First-principles data

compound; case; functional; remark; mean polar displacement of Hf along a [Å]; mean polar displacement of Hf along b [Å]; mean polar displacement of Hf along c [Å]; ionic polarization from formal charges [μC/cm²]
RP Sr3Hf2O7; Cmc21 symmetry, no applied stress, a ≤ b in the frame of the ideal RP cell; r²SCAN+rVV10; not checked against measurements; 0.010; 0.010; 0.000; 3.8
perovskite CdHfO3; stress-free, space group R3c, pseudocubic axes a ≤ b ≤ c; LDA; not checked against measurements; 0.088; 0.088; 0.088; 42.1